At the r²SCAN level, hafnium-site zirconium (Zr_Hf) in VHf3C4 [Pm-3m] (sublattice concentration 1/12) shows a N(E) within ~0.4 eV of EF of 0.333 states/eV per atom.

At the HISS level, neutral antisite zirconium on the tellurium sublattice (Zr_Te) in AlZr6Te2 [P31m] (periodic cell with 27 atoms) shows a N(E) within ~0.4 eV of EF of 0.490 states/eV per atom.